Computed values

Formula  Case  Method  Remark  in-plane optical dielectric constant (perpendicular to c)  εzz^∞ (z ∥ c)
Gd-doped wurtzite Al0.75Sc0.25N with Gd on 12.5% of cation sites  zero stress, one Al30Sc12Gd6N48 special quasirandom structure (SQS)  r²SCAN  the same calculation in r2SCAN+rVV10 missed its lab check  5.20  5.41
wurtzite GaN with Sr on 4.17% of the cation sites and Hf on 4.17% of the cation sites  stress-free, one quasi-random Ga44Sr2Hf2N48 cell  DFT-LDA  the same calculation in r2SCAN+rVV10 missed its lab check  5.89  6.09